DFT results

MoNb$_{5}$N$_{6}$ (space group P-62m) by r2SCAN+D3(BJ) => formation enthalpy -1.2 eV/atom
MgAg$_{2}$TiS$_{4}$ (space group I-42m) by PBEsol => formation enthalpy -0.8 eV/atom
CaYNi$_{2}$As$_{2}$ (space group P-3m1) by vdW-DF-C09 (remark: doubtful: it includes the strain energy of another functional's geometry) => formation enthalpy -1.0 eV/atom
Ag3Cu (space group Pm-3m) by r2SCAN => formation enthalpy 0.1 eV/atom
KIrS$_{2}$ (space group P6$_{3}$/mmc) by PBEsol => formation enthalpy -0.8 eV/atom
La$_{2}$CuNi$_{2}$ (space group Immm) by vdW-DF-C09 => formation enthalpy -0.2 eV/atom
CaPdAs (space group P-6m2) by PBEsol+SOC (remark: doubtful: it includes the strain energy of another functional's geometry) => formation enthalpy -1.0 eV/atom
HfCrSi2C4 (space group P3m1) by RPA@r2SCAN => formation enthalpy 0.1 eV/atom
BaSr2As2 (space group P-3m1) by PBEsol => formation enthalpy -1.1 eV/atom
BaBiAsO$_{6}$ (space group P312) by PBEsol => formation enthalpy -1.7 eV/atom
Zr$_{4}$TiIn (space group P4/mmm) by LDA => formation enthalpy -0.1 eV/atom
Zr$_{3}$Cd$_{3}$Cu$_{2}$ (space group P-62m) by HSE06 => formation enthalpy -0.1 eV/atom
Pt$_{2}$BrCl$_{5}$I$_{2}$ (space group Cm) by PET-OMAD-S+D3(BJ) (machine-learned potential) => formation enthalpy -0.6 eV/atom
Au$_{2}$B$_{2}$STe$_{2}$Se (space group C2) by revTPSS (remark: doubtful: it includes the strain energy of another functional's geometry) => formation enthalpy 0.2 eV/atom
Ba$_{2}$AlTe$_{4}$ (space group P2$_{1}$/m) by PBEsol => formation enthalpy -1.2 eV/atom
HfTiNi$_{4}$ (space group F-43m) by PET-OMat-S (machine-learned potential) => formation enthalpy -0.4 eV/atom